Computed values

We ran VASP (HSE06 on PBE+U geometries) on the carbon defect in GaN and found that its level above the valence edge is 0.9577 eV, its barrier to hole capture is 0.203 eV, its log10 of the hole capture coefficient is -6.83 cm³/s and its DLTS peak temperature is 433 K.